Computed values

* MeSO3H adsorbed on W(110), with half a layer of O in threefold hollows (2×1), coverage 0.88 per nm², intact: r2SCAN+rVV10 (remark: at best metastable, as a reacted form is lower in r2SCAN+rVV10) shortest O_ads–W_surf bond distance 2.22 angstrom, minimum H···O distance of the O–H···O hydrogen bonds donated by the adsorbate 1.51 angstrom, largest Δr(S–O) upon adsorption -0.065 angstrom, largest Δr(O–H) upon adsorption 0.061 angstrom, largest Δr(S–C) upon adsorption -0.010 angstrom